First-principles data

compound & system & method & Ge(central)–Ge(leaving) Wiberg index & IAO charge on the central Ge atom [e] & IAO charge on the leaving Ge [e] \\
\hline
intermediate in the aqueous oxidation of the Ge-Ge bond of Ge(OH)3-GeH3 (a cluster model of germanium) by H2O2 with F⁻ & 3 further explicit waters, etchant at 1 mol/L, its parts already together, multistep oxidation; at this point: adduct & ωB97M-V/SMD//B3LYP-D4 & 0.90 & 1.32 & 0.26 \\